First-principles data

r2SCAN meta-GGA run on CdSnF6 in R-3 finished: computed E_gap = 4.9 eV
r2SCAN + spin-orbit coupling run on Bi2Te2S in P2_1/m (remark: The undoped crystal's own electrons and holes change the coefficient by 10 μV/K or more up to 10¹⁹ per cm³ at 300 K, up to 10²⁰ at 600 K and up to 10²¹ at 900 K, and the second set's often at heavier doping and lower temperature too. Those values, of which some even have their sign reversed, hang on the gap, and on giving electrons and holes the same relaxation time. r2SCAN usually makes a gap too narrow. HSE06 gives these bands a gap of 0.18 eV) finished: electrical conductivity per relaxation time σ/τ of the undoped material at 300 K = 0.72 ×10¹⁸ per Ω m s, electrical conductivity per relaxation time σ/τ of the undoped material at 600 K = 4.8 ×10¹⁸ per Ω m s, electrical conductivity per relaxation time σ/τ of the undoped material at 900 K = 12 ×10¹⁸ per Ω m s
r2SCAN+rVV10 and r2SCAN run on Mo2TeSe3 in P-6m2 finished: largest longitudinal component of the piezoelectric stress tensor in any direction = 0.05 C/m2, maximum longitudinal piezoelectric coefficient d_33* = 0.4 pC/N, largest piezoelectric shear constant d = 0.7 pC/N, magnitude of d_h = 0.0 pC/N, maximum longitudinal g coefficient = 2.2 mV m/N, largest squared thickness coupling factor = 0.0 %
r2SCAN meta-GGA run on hexagonal perovskite Ba3LaRu2O9 finished: percent a-axis strain at 1% volumetric strain = 0.32, percent c-axis strain at 1% volumetric strain = 0.37